Simulation summary

| Compound | Symmetry | Method | Energy of formation [eV per atom] |
|---|---|---|---|
| CdHgMgSe3 | P3m1 | DFT (PBEsol) | -0.65 |